First-principles data

crystal & system & functional & remark & result \\
\hline
a-InGaZnO$_4$ (cooling rate 3 K/ps) & O atom (neighbours Zn at 2.03 Å (which has 4 O), Ga at 2.04 Å (5 O), In at 2.13 Å (4 O), Ga at 2.30 Å (4 O); 2.44 Å from the defect) at an O vacancy (charge +1; the missing O was bonded to 1 Ga and 2 Zn; nearest metals Ga at 1.5 Å, Zn at 2.0 Å, Zn at 2.0 Å, Ga at 2.9 Å and Ga at 3.0 Å) & LAK on r2SCAN geometries & a learned potential made the glass; this form is never the stable one in HSE06 & N$_s$↑ − N$_s$↓ in the atom's PAW sphere 0.009 electrons; p-electron spin moment of the atom within its PAW sphere 0.061 electrons \\
amorphous gallium zinc oxide with an atomic Ga:Zn ratio of 1:1 & H atom (neighbours Ga at 1.60 Å (which has 3 O), Ga at 1.97 Å (4 O); nearest O at 2.30 and 2.52 Å) at an O vacancy holding one H (charge 0; as H on metal; the missing O was bonded to 3 Ga; nearest metals Ga at 1.8 Å, Ga at 1.9 Å, Ga at 2.3 Å, Zn at 3.1 Å and Zn at 3.2 Å) & LAK on r2SCAN geometries & a learned potential made the glass; this form is never the stable one in HSE06 & N$_s$↑ − N$_s$↓ in the atom's PAW sphere 0.001 electrons \\